m-HfO2(-111) with surface hydroxyls present as bridging OH (2.3 nm⁻²) and terminal OH (2.3 nm⁻²), tetrakis(ethylmethylamido)hafnium adsorbed, 1.31 nm² cell / transition-state theory on r2SCAN+rVV10 (remark: not checked against measurements) / Arrhenius E_des for intact molecular desorption at 250 °C 2.29 eV / lg(A/s⁻¹) for desorption of the undissociated molecule, T = 250 °C 25.2 / log10 of the molecular desorption rate constant in s⁻¹ at 150 °C -2.1 / log10 of the molecular desorption rate constant in s⁻¹ at 250 °C 3.1 / log10 of the molecular desorption rate constant in s⁻¹ at 350 °C 6.6 / log10 of the molecular desorption rate constant in s⁻¹ at 450 °C 9.2
a-SiO2 with a surface OH coverage of 4.1 per nm², reaction O-H* + GaCl3 → O-GaCl2* + HCl at a full inhibitor layer of (dimethylamino)trimethylsilane (bound by SiMe3(NMe2) + H* → SiC3H9* + C2H7N; 2.8 per nm²), less one molecule per cell,, 1.45 nm² cell / ωB97M-V//r2SCAN+rVV10 (remark: not checked against measurements; one patch of a glass that a learned potential made; the slab has a lower form) / ΔE_TS (vs. separated reactants) -0.18 eV / ΔE‡ (from the adsorbed state) 0.91 eV / ΔE_TS = E_TS(with inhibitor) − E_TS(without inhibitor), best site on each surface 0.19 eV / reaction energy with the products still adsorbed, referenced to the separated reactants -0.61 eV / reaction energy from the separated reactants to the separated products -0.22 eV
clean (100) surface of TiN, MoCl5 adsorbed on a full inhibitor layer of phenylphosphonic acid (bound by PhPO3H2 → PC6H6O3* + ½ H2; 4.5 per nm²), 1.78 nm² cell / rev-vdW-DF2//r2SCAN+rVV10 (remark: not checked against measurements; the adsorbed precursor is ionized, so this holds only at about one per cell) / non-dissociative adsorption energy (negative if bound) -1.49 eV